Q: What does rev-vdW-DF2 give for Sn$_2$OF$_2$ in C2/m, #12 (biaxial ε$_∥$ = -1.6%, (100) plane)?
A: The strain energy per atom is 1.824 meV atom⁻¹ and the avg. in-plane stress (+ = tension) is -0.707 GPa.

Task: estimate the GGA-PBE result for NaLi$_7$O$_4$ in Cm, #8 (+1% (010) biaxial strain, out-of-plane dimension fixed).
Answer: strain energy per atom 0.874 meV atom⁻¹ and avg. in-plane stress (+ = tension) 1.447 GPa

Task: estimate the MACE-MPA-0 (machine-learned potential) result for HfZr$_3$O$_8$ in P$\bar{4}$m2, #115 (+4.5% [001]/[110] shear strain).
Answer: strain energy per atom -1.410 meV atom⁻¹ and tangential stress -0.054 GPa

Task: estimate the PET-MAD-S 1.6 (machine-learned potential) result for Zr$_2$NbV$_2$Re in C2/m, #12 (biaxial ε$_∥$ = +1.5%, (010) plane).
Answer: strain energy per atom 5.378 meV atom⁻¹ and avg. in-plane stress (+ = tension) 3.175 GPa

Task: estimate the rigid-ion Morse (force field) result for Ba$_2$TiSnO$_6$ in Pmm2, #25 (biaxial ε$_∥$ = +1.5%, (001) plane) (remark: doubtful).
Answer: strain energy per atom 4.702 meV atom⁻¹ and avg. in-plane stress (+ = tension) 3.643 GPa

Task: estimate the CHGNet 0.3.0 (machine-learned potential) result for Co$_3$Pt$_2$Ni$_3$ in P$\bar{4}$m2, #115 (+2% (001) biaxial strain, out-of-plane dimension fixed).
Answer: strain energy per atom 10.80 meV atom⁻¹ and avg. in-plane stress (+ = tension) 6.982 GPa

Task: estimate the PET-OMat-S+D3(BJ) (machine-learned potential) result for Mo$_2$S$_3$Te in P3m1, #156 (ε_[0001] = +1.5%, uniaxial).
Answer: strain energy per atom 0.688 meV atom⁻¹ and stress along the uniaxial loading direction (positive for tension) 0.736 GPa

Q: What does rigid-ion Morse (force field) give for GeSi$_3$O$_8$ in C2/m, #12 (+2.4% (001) biaxial strain, out-of-plane dimension fixed)?
A: The strain energy per atom is 22.01 meV atom⁻¹ and the avg. in-plane stress (+ = tension) is 16.18 GPa.

Task: estimate the revPBE result for ZrGe$_2$SiO$_8$ in Cmmm, #65 (+1.6% (001) biaxial strain, out-of-plane dimension fixed).
Answer: strain energy per atom 5.543 meV atom⁻¹ and avg. in-plane stress (+ = tension) 5.079 GPa

Q: What does MACE-MPA-0 (machine-learned potential) give for In$_3$AsSb$_2$ in I$\bar{4}$m2, #119 (+1.5% (100) biaxial strain, out-of-plane dimension fixed)?
A: The strain energy per atom is 4.702 meV atom⁻¹ and the avg. in-plane stress (+ = tension) is 1.440 GPa.

Q: What does GGA-PBEsol give for VMo$_3$C$_2$ in Pc, #7 (+2% (001) biaxial strain, out-of-plane dimension fixed) (remark: doubtful)?
A: The strain energy per atom is 19.20 meV atom⁻¹.

Q: What does r²SCAN give for a sheet of BiScSTe$_2$ (in-plane strain: +2%, biaxial)?
A: The strain energy per atom is 6.061 meV atom⁻¹ and the avg. in-plane σ$_{2D}$ (tension > 0) is 1.655 N/m.

Q: What does DFT-LDA give for Sr$_2$CuO$_4$ in I4/mmm, #139 (ε_[001] = +1.5%, uniaxial)?
A: The strain energy per atom is 1.760 meV atom⁻¹ and the stress along the uniaxial loading direction (positive for tension) is 3.126 GPa.

Q: What does rev-vdW-DF2 give for Sc$_2$Ge$_2$Te$_5$ in P$\bar{3}$m1, #164 (+2.25% [1$\bar{1}$00]/[0001] shear strain)?
A: The strain energy per atom is 0.784 meV atom⁻¹ and the tangential stress is 0.371 GPa.

Task: estimate the MEAM (force field) result for FeCo2 in C2/m (-1.5% biaxial strain in the (001) plane).
Answer: strain energy per atom 4.602 meV atom⁻¹ and avg. in-plane stress (+ = tension) -3.807 GPa

Task: estimate the SevenNet-0 (machine-learned potential) result for cubic double perovskite strontium chromium rhenium oxide (+2.4% (110) biaxial strain, out-of-plane dimension fixed).
Answer: strain energy per atom 12.95 meV atom⁻¹ and avg. in-plane stress (+ = tension) 6.664 GPa